Calculated properties

[rev-vdW-DF2] MoSeTe₃W [P3m1], neutral vacancy on the Te sublattice (V_Te) (site 3 of 3), 24-atom cell: mean outward shift of the defect site's first shell of neighbours = -0.198 Å, largest shift of a host atom = 0.251 Å
[GGA-PBEsol] Fe₃Ge (111) surface [Pm3̄m], 8.3 Å film: density of states within about 0.2 eV of the Fermi level = 0.672 states/eV per atom, spin polarisation near the Fermi level = -51.66 %, largest spin moment on one atom = 2.262 μB
[r²SCAN+rVV10] manganese phosphorus trisulfide (MnPS₃) [C2/m], 2D form, 1 layer (remark: not the ground state): mean distance to the nearest neighbour = 2.143 Å, height between the outermost atoms = 3.240 Å, lattice constant a = 6.047 Å
[WC] rock-salt PbSe [Fm-3m], (110) surface, 6.6 Å film: computed band gap = 0.0 eV; vs experimental value: bulk PbSe (rocksalt, Fm-3m): band gap 0.26 eV (direct)